{"formula": "intermetallic TaCoNiPt", "sg": "Pmmm, #47", "xc": "DFT-r2SCAN", "absolute local spin moment on Co including SOC [μ_B]": 0.85}
{"formula": "YbAl3CmO7", "sg": "Cmm2, #35", "xc": "DFT-r2SCAN", "absolute local spin moment on curium including SOC [μ_B]": 6.26}
{"formula": "Ba5H2N4Pu", "sg": "Amm2, #38", "xc": "DFT-r2SCAN", "absolute local spin moment on Pu including SOC [μ_B]": 3.26, "total ms (with SOC) [μB per formula unit]": 3.86}
{"formula": "Ta6CrMn5", "sg": "Cmmm", "xc": "DFT-r2SCAN", "absolute local spin moment on Cr including SOC [μ_B]": 0.33, "absolute local spin moment on Mn including SOC [μ_B]": 0.12, "total ms (with SOC) [μB per formula unit]": 0.51}
{"formula": "ytterbium copper silicide Yb3Cu4Si4", "sg": "Immm, #71", "xc": "DFT-r2SCAN", "absolute local spin moment on Yb including SOC [μ_B]": 0.27, "total ms (with SOC) [μB per formula unit]": 0.62}
{"formula": "CrMnPt2", "sg": "Pmmm", "xc": "DFT-r2SCAN", "absolute local spin moment on Cr including SOC [μ_B]": 3.17, "absolute local spin moment on Mn including SOC [μ_B]": 3.93}
{"formula": "As2MnTe4", "sg": "C2/m, #12", "xc": "r2SCAN+rVV10", "absolute local spin moment on Mn including SOC [μ_B]": 4.33}
{"formula": "intermetallic NbMnSn4", "sg": "P6222, #180", "xc": "DFT-r2SCAN", "absolute local spin moment on Mn including SOC [μ_B]": 3.74, "total ms (with SOC) [μB per formula unit]": 3.42}
{"formula": "hafnium manganese silicide Hf2MnSi2", "sg": "P4/mbm, #127", "xc": "DFT-r2SCAN", "absolute local spin moment on Mn including SOC [μ_B]": 3.17, "total ms (with SOC) [μB per formula unit]": 2.60}
{"formula": "NaAgPuI6", "sg": "P312", "xc": "r2SCAN+rVV10", "absolute local spin moment on Pu including SOC [μ_B]": 4.14}
{"formula": "FrNiBr3", "sg": "P63/mmc", "xc": "r2SCAN+U+rVV10", "absolute local spin moment on Ni including SOC [μ_B]": 1.63}
{"formula": "lithium strontium plutonium bromide Li2SrPuBr8", "sg": "P-1, #2", "xc": "r2SCAN+rVV10", "absolute local spin moment on Pu including SOC [μ_B]": 3.82, "total ms (with SOC) [μB per formula unit]": 3.86}
{"formula": "thallium lead neptunium selenide Tl3Pb2NpSe6", "sg": "C2/m, #12", "xc": "r2SCAN+rVV10", "absolute local spin moment on Np including SOC [μ_B]": 2.53}
{"formula": "O24P6Sb2TiV3", "sg": "P1, #1", "xc": "r2SCAN+U", "absolute local spin moment on Ti including SOC [μ_B]": 0.70, "absolute local spin moment on V including SOC [μ_B]": 1.51, "total ms (with SOC) [μB per formula unit]": 7.00}
{"formula": "thallium silver copper fluoride TlAgCu2F8", "sg": "I422, #97", "xc": "DFT-r2SCAN", "absolute local spin moment on Cu including SOC [μ_B]": 0.74}
{"formula": "rubidium lanthanum uranium sulfide Rb3La3US8", "sg": "R-3m, #166", "xc": "r2SCAN+rVV10", "absolute local spin moment on U including SOC [μ_B]": 1.75, "total ms (with SOC) [μB per formula unit]": 1.88}
{"formula": "mercury titanium iodide HgTiI3", "sg": "P-6c2, #188", "xc": "r2SCAN+U+rVV10", "absolute local spin moment on Ti including SOC [μ_B]": 0.92}
{"formula": "AgBr2Cl2Tl2", "sg": "Pmm2, #25", "xc": "r2SCAN+rVV10", "absolute local spin moment on Ag including SOC [μ_B]": 0.28}
{"formula": "intermetallic HfMnRh2", "sg": "P4/mmm, #123", "xc": "DFT-r2SCAN", "absolute local spin moment on Mn including SOC [μ_B]": 4.14, "absolute local spin moment on Rh including SOC [μ_B]": 0.42}
{"formula": "KCmO2", "sg": "R-3m, #166", "xc": "DFT-r2SCAN", "absolute local spin moment on curium including SOC [μ_B]": 6.22}
{"formula": "francium sodium molybdenum iodide Fr2NaMoI6", "sg": "Fm-3m, #225", "xc": "r2SCAN+U+rVV10", "absolute local spin moment on Mo including SOC [μ_B]": 2.53}
{"formula": "PdNpI6", "sg": "C2/m", "xc": "r2SCAN+rVV10", "absolute local spin moment on Np including SOC [μ_B]": 3.01}
{"formula": "intermetallic CrRhPt2", "sg": "I-4m2, #119", "xc": "DFT-r2SCAN", "absolute local spin moment on Cr including SOC [μ_B]": 2.94}
{"formula": "sodium bismuth plutonium telluride Na3Bi2PuTe6", "sg": "C2/m, #12", "xc": "r2SCAN+rVV10", "absolute local spin moment on Pu including SOC [μ_B]": 4.79, "total ms (with SOC) [μB per formula unit]": 4.86}